Computed values

| Formula | Symmetry | Case | Method | Result |
|---|---|---|---|---|
| calcite-type AlBO3 | - | - | HSE06 | calculated bandgap 7.96 eV |
| Zr8N5(101) surface | P-4m2 | - | r2SCAN | γ_surf 2.21 J m⁻² |
| orthorhombic InS(101) surface | Pnnm | - | r2SCAN | VBM depth below vacuum 5.58 eV |
| SiPN3 | P21 | element: P | PBEsol | mean σ_iso(³¹P) 321 ppm; site-to-site variation in ³¹P NMR shielding 0 ppm |